orthorhombic SnNiMgO4 (110) surface (space group Imma, orthorhombic), outermost layer half a plane of Mg, subsurface NiSnO4, from the bulk band edges
functional: r2SCAN+U
ionization energy: 5.59 eV